r2SCAN+rVV10 predicts that Na₂SnAs₂ (Pna2₁) has a density of 3.90 g/cm³ and a cohesive energy of 2.78 eV/atom.
In the lab, PdBi (sobolevskite, P63/mmc) shows a density of 11.88 g/cm³ (X-ray density). DFT-r2SCAN gives PdBi (P2₁3) a density of 12.12 g/cm³, an energy above competing phases of 167 meV/atom, a cohesive energy of 3.32 eV/atom and a states at Fermi level of 0.25 per eV per atom.